Within r²SCAN, Fr2KYBr6 (space group Fm-3m) is found to have a lattice parameter along the a axis of 11.80 Å, a volumetric mass density of 4.257 g cm⁻³ and an average nearest-neighbor distance of 3.094 Å.

Within MACE-MPA-0 (machine-learned potential), AlZr$_2$Sn (space group I4/mmm) is found to have an elastic constant C$_{11}$ of 108.4 GPa, an elastic constant C$_{12}$ of 125.7 GPa, an elastic constant C$_{13}$ of 88.83 GPa, an elastic constant C$_{33}$ of 183.0 GPa and an elastic constant C$_{44}$ of 66.44 GPa.

CdO (cadmium oxide) (space group R3m) was studied in HSE, where its calculated bandgap energy equals 1.07 eV. Experimentally, CdO (Fm-3m) has an optical gap of 2.5 eV (direct).

ordered Hf$_{1.5}$Ti$_{0.5}$CN (space group P-6m2) was studied in r²SCAN+rVV10, where its formation enthalpy equals -1.40 eV/atom.